Computed values

wurtzite gallium nitride, Cd-for-Ga substitution complexed with F in an interstitial position, minimum-energy configuration at every charge state
functional: hybrid DFT (HSE06)
remark: not checked against measurements
relaxation volume at charge -1, Fermi level at the top of the valence band: 16.5 Å^3
relaxation volume in charge state -1 with the Fermi level at the conduction band minimum: 10.4 Å^3
gradient of formation energy against tensile biaxial strain, (001) plane, charge -1, p-type limit (EF at VBM): -292 meV/%
lowest slope of formation energy vs. tensile strain among defect orientations, uniaxial stress along [100], charge -1, Fermi level at the valence band maximum: -109 meV/%
strain coefficient of the formation energy (tension positive) for uniaxial loading along [100] with free lateral relaxation, most positive over orientations, charge -1, Fermi level at EV: -90 meV/%

beta-gallium oxide in #12, Si-for-Ga substitution complexed with a Zn-for-Ga substitution, minimum-energy configuration at every charge state
functional: DFT (r2SCAN)
remark: not checked against measurements
relaxation volume of the defect with charge 0: -2.4 Å^3
slope of the defect formation energy versus biaxial strain in the (001) plane (tensile positive) for charge state 0: 24 meV/%
formation energy change per unit tensile strain under [100] uniaxial stress, defect charge 0: 0 meV/%

hafnium oxide in #29, Sr-for-Hf substitution complexed with H in an interstitial position, minimum-energy configuration at every charge state
functional: DFT (r2SCAN)
remark: not checked against measurements
relaxation volume at charge -3, Fermi level at the top of the valence band: 17.6 Å^3
relaxation volume in charge state -3 with the Fermi level at the conduction band minimum: 12.2 Å^3
gradient of formation energy against tensile biaxial strain, (001) plane, charge -3, p-type limit (EF at VBM): -222 meV/%
∂E_form/∂ε for [100] uniaxial loading with free lateral relaxation, tensile strain positive, charge -3, Fermi energy at the VBM: -24 meV/%

cubic indium oxide, Ga-for-In substitution, minimum-energy configuration at every charge state
functional: DFT (r2SCAN)
remark: not checked against measurements
relaxation volume of the defect with charge 0: -8.5 Å^3
slope of the defect formation energy versus biaxial strain in the (001) plane (tensile positive) for charge state 0: 90 meV/%
dE_f/dε for uniaxial stress ∥ [110] (ε > 0 in tension, q = 0, min. over orientations): 22 meV/%
highest slope of formation energy vs. tensile strain among defect orientations, uniaxial stress along [110], charge 0: 39 meV/%

cubic Y2O3 in Ia-3, Hf on Y's site next to a vacancy of O, in its lowest form at each charge
functional: HSEsol
remark: not checked against measurements
relaxation volume of the defect with charge 0: -4.5 Å^3

monoclinic zirconia in #14, F-for-O substitution complexed with a Ge-for-Zr substitution, minimum-energy configuration at every charge state
functional: hybrid DFT (HSE06)
remark: not checked against measurements
relaxation volume at charge +1, Fermi level at the top of the valence band: -0.8 Å^3
relaxation volume in charge state +1 with the Fermi level at the conduction band minimum: -1.4 Å^3
gradient of formation energy against tensile biaxial strain, (001) plane, charge +1, p-type limit (EF at VBM): 149 meV/%
∂E_form/∂ε for [100] uniaxial loading with free lateral relaxation, tensile strain positive, charge +1, Fermi energy at the VBM: 48 meV/%

α-alumina in #167, C-for-Al substitution complexed with a Ge-for-Al substitution, minimum-energy configuration at every charge state
functional: DD-r2SCAN
remark: not checked against measurements
relaxation volume of the defect with charge 0: 0.9 Å^3
slope of the defect formation energy versus biaxial strain in the (001) plane (tensile positive) for charge state 0: 38 meV/%
formation energy change per unit tensile strain under [100] uniaxial stress, defect charge 0: 13 meV/%

IrAl in #221, O at a vacancy of Ir near Ir on Al's site
functional: DFT (r2SCAN)
relaxation volume V_rel calculated with a supercell of 216 lattice sites: -0.3 Å^3
shortest defect–Al distance: 1.96 Å
Bader charge on the O point-defect atom: -1.65 e

zinc-blende cadmium telluride in #216, Ti-for-Cd substitution, minimum-energy configuration at every charge state
functional: DD-r2SCAN
remark: not checked against measurements
relaxation volume of the defect with charge 0: -0.9 Å^3
slope of the defect formation energy versus biaxial strain in the (001) plane (tensile positive) for charge state 0: 2 meV/%
formation energy change per unit tensile strain under [110] uniaxial stress, defect charge 0: 1 meV/%

wurtzite ZnO in P63mc, Cu on Zn's site next to Si on Zn's site, in its lowest form at each charge
functional: HSEsol
remark: not checked against measurements
relaxation volume at charge +1, Fermi level at the top of the valence band: 0.2 Å^3
relaxation volume in charge state +1 with the Fermi level at the conduction band minimum: 2.5 Å^3
gradient of formation energy against tensile biaxial strain, (001) plane, charge +1, p-type limit (EF at VBM): -14 meV/%
lowest slope of formation energy vs. tensile strain among defect orientations, uniaxial stress along [100], charge +1, Fermi level at the valence band maximum: -25 meV/%
strain coefficient of the formation energy (tension positive) for uniaxial loading along [100] with free lateral relaxation, most positive over orientations, charge +1, Fermi level at EV: 10 meV/%

bixbyite scandium oxide, Al-for-Sc substitution complexed with a N-for-O substitution, minimum-energy configuration at every charge state
functional: hybrid DFT (HSE06)
remark: the pair may not be bound; not checked against measurements
relaxation volume at charge -1, Fermi level at the top of the valence band: -4.7 Å^3
relaxation volume in charge state -1 with the Fermi level at the conduction band minimum: -6.0 Å^3
biaxial strain coefficient of the defect formation energy ((001) plane, tensile positive), lowest value over all orientations, charge state -1, Fermi energy at the valence-band edge: 58 meV/%
maximum dE_f/dε over defect orientations for biaxial tensile strain in the (001) plane, q = -1, EF at the VBM: 63 meV/%
lowest slope of formation energy vs. tensile strain among defect orientations, uniaxial stress along [110], charge -1, Fermi level at the valence band maximum: 5 meV/%
strain coefficient of the formation energy (tension positive) for uniaxial loading along [110] with free lateral relaxation, most positive over orientations, charge -1, Fermi level at EV: 39 meV/%

diamond cubic silicon, substitutional Se complexed with substitutional Se, minimum-energy configuration at every charge state
functional: DD-r2SCAN
relaxation volume at charge +1, Fermi level at the top of the valence band: 10.5 Å^3
relaxation volume in charge state +1 with the Fermi level at the conduction band minimum: 7.8 Å^3
gradient of formation energy against tensile biaxial strain, (001) plane, charge +1, p-type limit (EF at VBM): -82 meV/%
lowest slope of formation energy vs. tensile strain among defect orientations, uniaxial stress along [110], charge +1, Fermi level at the valence band maximum: -76 meV/%
strain coefficient of the formation energy (tension positive) for uniaxial loading along [110] with free lateral relaxation, most positive over orientations, charge +1, Fermi level at EV: -1 meV/%

RuAl in Pm-3m, Br migration by the interstitial mechanism, at the highest saddle for diffusion in three dimensions, Br next to 4 Ru and 4 Al, host Ru displaced off the lattice sites
functional: DFT (r2SCAN)
remark: rough, from a coarse k-mesh
trace of the relaxation volume tensor: 30.1 Å^3

4H-SiC in P63mc, C on Si's site next to C on Si's site, in its lowest form at each charge
functional: DD-r2SCAN
remark: not checked against measurements
relaxation volume at charge +2, Fermi level at the top of the valence band: -14.9 Å^3
relaxation volume in charge state +2 with the Fermi level at the conduction band minimum: -13.9 Å^3
gradient of formation energy against tensile biaxial strain, (001) plane, charge +2, p-type limit (EF at VBM): 301 meV/%
lowest slope of formation energy vs. tensile strain among defect orientations, uniaxial stress along [100], charge +2, Fermi level at the valence band maximum: 24 meV/%
strain coefficient of the formation energy (tension positive) for uniaxial loading along [100] with free lateral relaxation, most positive over orientations, charge +2, Fermi level at EV: 199 meV/%

zinc-blende indium phosphide, Tc-for-In substitution, minimum-energy configuration at every charge state
functional: DFT (r2SCAN)
relaxation volume of the defect with charge 0: -15.4 Å^3
slope of the defect formation energy versus biaxial strain in the (001) plane (tensile positive) for charge state 0: 60 meV/%
formation energy change per unit tensile strain under [110] uniaxial stress, defect charge 0: 30 meV/%

body-centered cubic tantalum, substitutional P
functional: DFT (r2SCAN)
remark: the same calculation in PBEsol missed its lab check
trace of the relaxation volume tensor: -5.8 Å^3
strain derivative of the formation energy under tensile biaxial strain in the (110) plane: 70 meV/%
strain derivative of the defect formation energy under uniaxial tension along [100]: 18 meV/%

Al3Li in #221, Cl in an interstitial position
functional: DFT (r2SCAN)
relaxation volume V_rel calculated with a supercell of 216 lattice sites: 27.6 Å^3
shortest defect–Li distance: 2.09 Å

titanium trialuminide in #139, I diffusing interstitially, I displacing Al from its lattice site at rest, top saddle point for migration within (001), 5 Al + 3 Ti neighbours, Al host atoms off their ideal sites
functional: DFT (r2SCAN)
remark: rough, from a coarse k-mesh
trace of the relaxation volume tensor: 36.7 Å^3

HfSiO4 in I41/amd, Al on Si's site next to F on O's site, in its lowest form at each charge
functional: DFT (r2SCAN)
remark: not checked against measurements
relaxation volume of the defect with charge 0: 4.2 Å^3
slope of the defect formation energy versus biaxial strain in the (001) plane (tensile positive) for charge state 0: -31 meV/%
dE_f/dε for uniaxial stress ∥ [100] (ε > 0 in tension, q = 0, min. over orientations): -42 meV/%
highest slope of formation energy vs. tensile strain among defect orientations, uniaxial stress along [100], charge 0: 13 meV/%

wurtzite BeO in P63mc, interstitial S, in the lowest form on its migration path
functional: DFT (r2SCAN)
remark: a rival form or path lies close; not checked against measurements
relaxation volume at charge +2, Fermi level at the top of the valence band: 20.6 Å^3
relaxation volume in charge state +2 with the Fermi level at the conduction band minimum: 36.4 Å^3

zinc-blende GaAs in F-43m, interstitial N, in the lowest form on its migration path
functional: DFT (r2SCAN)
remark: this method missed its lab check
relaxation volume at charge -1, Fermi level at the top of the valence band: 11.0 Å^3
relaxation volume in charge state -1 with the Fermi level at the conduction band minimum: -6.8 Å^3

α-quartz silica in #154, As-for-Si substitution complexed with a Mg-for-Si substitution, minimum-energy configuration at every charge state
functional: hybrid DFT (HSE06)
remark: not checked against measurements
relaxation volume at charge -1, Fermi level at the top of the valence band: 12.9 Å^3
relaxation volume in charge state -1 with the Fermi level at the conduction band minimum: -3.9 Å^3
gradient of formation energy against tensile biaxial strain, (001) plane, charge -1, p-type limit (EF at VBM): -61 meV/%
lowest slope of formation energy vs. tensile strain among defect orientations, uniaxial stress along [100], charge -1, Fermi level at the valence band maximum: -54 meV/%
strain coefficient of the formation energy (tension positive) for uniaxial loading along [100] with free lateral relaxation, most positive over orientations, charge -1, Fermi level at EV: 13 meV/%

wurtzite aluminum nitride, Ca-for-Al substitution complexed with a Si-for-Al substitution, minimum-energy configuration at every charge state
functional: hybrid DFT (HSE06)
remark: not checked against measurements
relaxation volume at charge +1, Fermi level at the top of the valence band: 8.4 Å^3
relaxation volume in charge state +1 with the Fermi level at the conduction band minimum: 15.4 Å^3
gradient of formation energy against tensile biaxial strain, (001) plane, charge +1, p-type limit (EF at VBM): -106 meV/%
lowest slope of formation energy vs. tensile strain among defect orientations, uniaxial stress along [100], charge +1, Fermi level at the valence band maximum: -61 meV/%
strain coefficient of the formation energy (tension positive) for uniaxial loading along [100] with free lateral relaxation, most positive over orientations, charge +1, Fermi level at EV: -25 meV/%